First-principles data

When Al2W5C3 [R-3m, rhombohedral] is calculated with r2SCAN (remark: doubtful: the cell's symmetry or starting geometry may have kept it from a lower structure), the lattice parameter along the a axis is 3.014 Å and the unit cell dimension c is 48.53 Å.
We ran HISS on Al3In2Sb5 [I-4m2, tetragonal] and found that its theoretical minimum direct band gap is 1.730 eV and its hole effective mass m_h* harmonically averaged over directions is 0.175 m0.
When a (11-20) slab of CuNiLa2Ge2 [P-6m2, hexagonal] (6.2 Å thick film) is calculated with r2SCAN, the work function Φ is 3.5 eV.
When Fe5Ga [Cmmm] is calculated with HSE06, the magnetization M is 2.3 μB/atom.